DFT results

Compound & Symmetry & Case & Theory & Remark & ΔE_f [eV] \\
\hline
Ca4Pd3Rh & P4/mmm & neutral palladium vacancy (site 2 of 3), 32-atom cell, from the pure elements & optB88-vdW & doubtful: it includes the strain energy of another functional's geometry & 1.19 \\
AlCo2GaIr2Ti2 & P-4m2 & neutral cobalt-on-titanium antisite (site 2 of 2), 32-atom cell, from the pure elements & r2SCAN & doubtful: it includes the strain energy of another functional's geometry & 2.19 \\
Fe3Co4Pt & I4/mmm & neutral Co-on-Fe antisite (14-fold site), 32-atom cell, from the pure elements & vdW-DF2 & doubtful: it includes the strain energy of another functional's geometry & 0.21 \\
Al3B2Fe5 & P4/mbm & neutral iron vacancy (4-fold site), 40-atom cell, from the pure elements & r²SCAN+rVV10 & doubtful & 0.96 \\
AuCu4 & C2/m & neutral gold vacancy, 30-atom cell, Au-rich & MACE-MPA-0 (machine-learned potential) & - & 1.37 \\
Au4InSrZn & I-4m2 & neutral oxygen interstitial, 28-atom cell, from the pure elements & HSE06 & doubtful: it includes the strain energy of another functional's geometry & -0.59 \\
In3Mg2S8V & R-3m & neutral copper interstitial, 28-atom cell, from the pure elements & SevenNet-0 (machine-learned potential) & - & 0.41 \\
Mg3MnO4 & Cmmm & neutral magnesium vacancy (site 2 of 2), 32-atom cell, from the pure elements & HSE06 & doubtful: it includes the strain energy of another functional's geometry & 4.84 \\
Pt5S2Se6Te2 & Cm & neutral platinum vacancy (next to 4 Se and 2 Te), 30-atom cell, from the pure elements & MACE-MPA-0 (machine-learned potential) & doubtful: it includes the strain energy of another functional's geometry & 2.22 \\
AlGa3Sb4 & C2221 & neutral gallium vacancy (site 1 of 2), 32-atom cell, from the pure elements & LDA & doubtful: it includes the strain energy of another functional's geometry & 2.65 \\
AgBaI3 & C2/m & neutral barium vacancy, 30-atom cell, from the pure elements & SOGGA & doubtful: it includes the strain energy of another functional's geometry & 6.48 \\
La2RhBi4 & P-4m2 & neutral Bi vacancy (site 3 of 3), 28-atom cell, from the pure elements & HSE06 & doubtful: it includes the strain energy of another functional's geometry & 2.12 \\